Q: What does r²SCAN give for K$_{2}$TaNbO$_{6}$ in P4mm (-2% biaxial strain in the (001) plane) (remark: doubtful)?
A: The hole mass (harmonic mean over directions) is 1.488 m_e.